LiBaGe₂ [#62] | GGA-PBE | magnetic moment per atom 0.00 μ_B/atom
Zr₃Si₄Te₂ [#139] | r²SCAN | magnetic moment per atom 0.00 μ_B/atom